| Compound | Space group | System | Functional | Remark | Result |
|---|---|---|---|---|---|
| Br-covered Ta(110) (0.8 Br atoms per nm² on the terrace) | - | etch step *TaBr4 + *Br → TaBr5(g) (the Ta is an adatom, and takes Br from the terrace), surface area of 1.23 nm² per cell | r2SCAN+rVV10 | - | ZPE correction to ΔE_r to the separated products -0.02 eV |
| the reaction Ru(acac)2* → Ru(CH3C(O)CHC(CH2)O)(acac)* + H* on Al/Ru-terminated RuAl(110) | - | acac: acetylacetonate | harmonic transition-state theory on r2SCAN+rVV10//rev-vdW-DF2 | the same calculation in rev-vdW-DF2 missed its lab check on barriers; the slab's lower magnetic state isn't used | decadic logarithm of the forward rate coefficient in s⁻¹ at 200 °C 9.0; decadic logarithm of the forward rate coefficient in s⁻¹ at 300 °C 9.9; decadic logarithm of the forward rate coefficient in s⁻¹ at 400 °C 10.6; log10 of the reverse reaction rate per site in s⁻¹ at unit coverages and 300 °C 7.9 |
| the reaction CH3CH2OH* → CH2CH2OH* + H* on Mo(110) precovered with 1.7 C6H6 per nm² | - | 1.75 nm² cell | r2SCAN+rVV10//rev-vdW-DF2 | not checked against measurements | energy of reaction with all species adsorbed separately -0.59 eV |
| reactant complex of the gas-phase reaction CoCp2 + Si(OCH3)(OSiH3)3 → Co(CH3O)Cp + Si(OSiH3)3(cyclo[CHCHCHCHCH]) | - | doublet; second reactant: a molecular model of a methoxy group; surface modeled: silica | ωB97M-V//ωB97X-D3(BJ) | not checked against measurements | H(298 K) − ΣH(free reactants, 298 K) -22.3 kJ/mol |
| ruthenium monosilicide | Pm-3m | vacancy-mediated migration of osmium, substitutional on the Ru site, paired with V_Ru | r²SCAN | this method missed its lab check; sensitive to the numerical settings | diffusion activation energy at constant vacancy concentration 4.74 eV |
| β-Ga2O3 | C2/m | C on O's site next to Cl on O's site, charge 0, spin 1/2, on the O site with 3 Ga at a mean 1.91 Å and the O site with 4 Ga at a mean 2.01 Å, about Cs symmetry, nucleus: Ga with 3 O at 1.84 to 1.88 Å and 1 C at 1.91 Å, 1.91 Å from the atom with the most spin | HSE | this charge is never the stable one | C_Q(⁶⁹Ga) -48.5 MHz; quadrupole asymmetry parameter 0.08; local spin population from Voronoi analysis 0.007 electrons; s-orbital spin population in the atom's PAW sphere -0.007 electrons; p contribution to the site's PAW-sphere spin magnetisation -0.003 electrons; N_d↑ − N_d↓ in the atom's PAW sphere 0.011 electrons |
| wurtzite zinc monoxide | - | ruthenium-for-zinc substitution (Ru_Zn), spin state with total moment 4 μB for defect charge +2 and 5 μB for defect charge +1, metastable form of the defect at charge +2 | DD-r2SCAN + one-dimensional multiphonon theory with HSE06 coupling | a lower electronic state was found; one vibration describes it poorly; other routes probably dominate; near or past the s-wave limit, so it only shows fast capture; such values missed their lab check badly, and real capture can be far faster | direct non-radiative multiphonon capture cross-section for electrons at 300 K, defect initially in charge state +2 2.1e-13 cm² |
| molybdenum mononitride | Pnma | one He atom captured by the Mo monovacancy, He coordinated by 6 N and 4 Mo | r²SCAN | - | He vibrational energy ħω (lowest of three modes, frozen host lattice) 66 meV; intermediate ħω of the three localized He modes in a rigid host lattice 68 meV; highest He vibrational frequency ħω in the rigid-lattice approximation 80 meV |
| amorphous InGaZnO4 (cooled at 3 K/ps) | - | O atom (neighbours Ga at 1.81 Å (which has 4 O), Ga at 1.94 Å (5 O), In at 2.29 Å (6 O), In at 2.29 Å (6 O)), defect-free, quenched sample 8, 1 eV broadening, energy scale calibrated to ZnO's measured peak | LAK with a full core hole on r2SCAN geometries | such values missed their lab check; a learned potential made the glass | O K-edge absorption onset at a cross section of 0.25 Mb 532.57 eV; intensity-weighted mean energy of the O K-edge absorption (528–548 eV) 538.96 eV; energy position of peak 1 of 2 in the O K-edge X-ray absorption near-edge structure 535.5 eV; E_peak (O K-edge XAS, 2nd of 2 peaks) 537.8 eV |
| Hf0.25Zr0.75O2 (polar orthorhombic Pca2₁) doped with Ca on 6.25% of the cation sublattice and charge-balanced by vacancies on 3.12% of O sites | - | no applied stress, Zr23Hf7Ca2O62 quasirandom supercell (one configuration), homogeneous reversal via polar-spacer layer interchange | r2SCAN+rVV10 | - | mean anion travel with respect to the cation sublattice 0.485 Å; path-averaged dynamical charge of the anion -1.98 e |
| a-In-Ga-O (cation ratio In:Ga = 3:1) | - | In atom (bonded to 5 O; to 6 O without the defect; 2.59 Å from the defect) at an O vacancy holding one H (charge +1; as H on metal; the missing O was bonded to 4 In; nearest metals In at 2.2 Å, In at 2.4 Å, In at 2.6 Å, In at 2.7 Å and Ga at 2.9 Å) | r²SCAN | not checked against measurements; a learned potential made the glass; without the cell's charged background, about 0.2 eV higher per unit of positive charge; with the core hole its sign may differ | ΔE_B(In 1s, initial state) with respect to the pristine-film In average 0.11 eV; defect-induced initial-state shift in the In 1s binding energy of the same atom 0.46 eV |
| gaseous GeF4(NH3) | - | name: amminetetrafluorogermanium | binary-encounter-Bethe (BEB) theory on G0W0 levels//ωB97X-D3(BJ) | not checked against measurements | total ionization cross section at an incident electron energy of 200 eV 9.16 Å²; total ionization cross section at an incident electron energy of 500 eV 5.95 Å²; total ionization cross section at an incident electron energy of 1000 eV 3.76 Å² |
| a-Ga-Zn-O (cation ratio Ga:Zn = 5:1) | - | O atom (bonded to 3 Ga at 1.87 to 1.90 Å), non-defective cell, melt-quench realization 4 | HSE06 on r2SCAN geometries | such values missed their lab check; a learned potential made the glass | ¹⁷O quadrupolar coupling constant C_Q 6.42 MHz |
| reaction Ni(iPr-dad)2* → Ni(CH3CH(CH3)NCHCHNC(CH3)CH3)(iPr-dad)* + H* on Ni/Si-terminated NiSi(010) (axes b < a < c) | - | iPr-dad: 1,4-diisopropyl-1,4-diazabutadiene | harmonic transition-state theory on r2SCAN+rVV10//rev-vdW-DF2 | the same calculation in rev-vdW-DF2 missed its lab check on barriers | decadic logarithm of the forward rate coefficient in s⁻¹ at 200 °C 2.4; decadic logarithm of the forward rate coefficient in s⁻¹ at 300 °C 4.4; decadic logarithm of the forward rate coefficient in s⁻¹ at 400 °C 5.7; log10 of the reverse reaction rate per site in s⁻¹ at unit coverages and 300 °C -5.2; log10 of the reaction probability per gas-surface collision at 300 °C 0.0 |
| a free-standing (101) film of 6 cation layers cut from tetragonal (P42/nmc) Hf0.5Zr0.5O2 | - | indexed on a 3.6 × 3.6 × 5.2 Å cell, Hf and Zr in alternate planes, bare, doped with 1 Ba for Hf and 1 O vacancy per 45 Å² cell, dopants in the outermost cation layer | r2SCAN+rVV10 | not checked against measurements; the doped film is only metastable; the k-mesh can miss a band edge | ionisation potential of the dopant-side surface 5.67 eV; E_vac − E_VBM at the far surface 6.91 eV; dopant-side electron affinity 1.52 eV; electron affinity E_ea of the film face away from the dopants 2.76 eV; calculated bandgap (counting any surface states) 4.15 eV |
| h-BN | P63/mmc | O on N's site next to O on N's site, at the measured lattice, charge -1, spin 1/2, about C1 symmetry, nucleus: B with 2 N at 1.45 to 1.48 Å and 1 B at 1.63 Å, 1.63 Å from the atom with the most spin | HSE | - | nuclear quadrupole coupling constant of ¹¹B 3.31 MHz; quadrupole asymmetry parameter 0.61; local spin population from Voronoi analysis 0.220 electrons; s-orbital spin population in the atom's PAW sphere 0.007 electrons; p contribution to the site's PAW-sphere spin magnetisation 0.106 electrons |
| amorphous In-Ga-Zn oxide (In:Ga:Zn = 1:3:2) | - | nearest metal to an H on metal at an O vacancy holding two H (charge +2) | LAK ΔSCF on r2SCAN geometries | not checked against measurements; a learned potential made the glass; some sites include a lasting rearrangement of the glass | Ga 2p ΔBE spread (1σ over the 7 selected sites that are Ga) 0.44 eV |
| gas-phase electron-impact dipolar dissociation of Pt(CO)3(C5H5N) to Pt(CO)3⁻ + C5H5N⁺ + e⁻ | - | py: pyridine | ωB97M-V//ωB97X-D3(BJ) | not checked against measurements | E_th (thermochemical, 0 K) 8.29 eV |
| a-Ga-Zn-O (cation ratio Ga:Zn = 1:5) | - | O atom (bonded to 4 Zn; 3.51 Å from the defect) at interstitial H (charge -1; as a hydroxyl; nearest metals Ga at 2.2 Å, Ga at 2.5 Å, Zn at 2.6 Å, Zn at 2.6 Å and Zn at 2.9 Å) | LAK on r2SCAN geometries | such values missed their lab check; a learned potential made the glass; it may ionize in a larger cell; metals trap two of the electrons, and in HSE06 such forms are almost never as stable as charge +1 | ¹⁷O quadrupolar coupling constant C_Q -2.89 MHz |
| 4H-SiC | P63mc | F on C's site next to Mg on Si's site, 4H polytype, charge +1, on the Si site with 4 C at 1.88 to 1.89 Å and the C site with 4 Si at 1.88 to 1.90 Å | r²SCAN | - | Bader effective charge of an individual Si atom at a distance of 2.5 Å from the defect center 2.78 e; average net Bader charge of 2 carbon atoms at a distance of 2.5 Å from the defect centre -2.75 e; Bader effective charge of an individual C atom at a distance of 2.6 Å from the defect center -2.74 e; average net Bader charge of 2 silicon atoms at a distance of 2.7 Å from the defect centre 2.66 e; Bader effective charge of an individual C atom at a distance of 2.8 Å from the defect center -2.73 e; Bader effective charge of an individual C atom at a distance of 3.3 Å from the defect center -2.73 e |
| wurtzite AlN | P63mc | Mg on Al's site next to Ti on Al's site, charge -1, spin 1/2, about Cs symmetry, nucleus: Ti with 4 N at 1.90 to 2.09 Å, part of the defect and with the most spin | DD-PBE0 on HSE06 geometries | transition-metal guests' couplings missed their lab check; much of the isotropic part may be the PAW potential's error; the orbital term is left out, and may be large | isotropic hyperfine parameter a for ⁴⁷Ti 37.7 MHz |
| a single Ti adatom on Pd(100) | - | - | transition-state theory on RPBE with PBEsol's prefactor | the same calculation in r2SCAN+rVV10 missed its lab check on barriers; the adatom is metastable, as it's lower once it enters or rearranges the surface; the program warned about an electronic state; the slab's magnetism may be an artefact; the prefactor is assumed, and may be tenfold off | k_ex per path, adatom ↔ surface atom (T = 25 °C) 1.3e+08 s⁻¹; k_ex per path, adatom ↔ surface atom (T = 100 °C) 1e+09 s⁻¹; k_ex per path, adatom ↔ surface atom (T = 250 °C) 1.1e+10 s⁻¹; k_ex per path, adatom ↔ surface atom (T = 400 °C) 4e+10 s⁻¹ |
| Ir(111) (clean surface) | - | ordered monolayer of the carboxylic acid C7HF5O2 (R-COOH → RCOO* + ½ H2, R = pentafluorophenyl), 3.93 × 10¹⁴ molecules/cm², 2 per cell | BEEF-vdW on rev-vdW-DF2 geometries | not checked against measurements; a thicker slab probably binds a little more strongly | reaction energy per molecule relative to the uncoated surface and gas-phase molecules (negative = favorable) -1.04 eV |
| elemental tin | I41/amd | tI4 β-Sn-type structure, tension along [100] under uniaxial stress | RPBE | so low a stress is rough, and there may be a later peak | true stress at 0.5% elongation 0.04 GPa; true stress at 1% elongation 0.10 GPa |